Si DB with three C nearest neighbours near the interface of SiO2/4H-SiC, polar faces, 0.8 Å into the 4H-SiC from interface 1, the Si face, (0001), of 4H-SiC against SiO2, total charge -1, reaction: Si-H + H in a bond of the channel → bare Si + H2
functional: DFT-r2SCAN
remark: one path at one site in one model; the bonds that change differ from those named; an end point may not be fully relaxed; the path dips below its end; the same calculation in HSE06 missed its lab check
energy of the final state relative to the neutral dangling bond alone, H2 in the gas and an electron at the conduction edge of 4H-SiC: 0.10 eV